Within PW91, Ba2LaTaO6 (C2/m) (-1% biaxial strain in the (001) plane) is found to have an energy relative to the unstrained cell of 1.853 meV/atom and a mean in-plane stress, positive in tension of -1.789 GPa.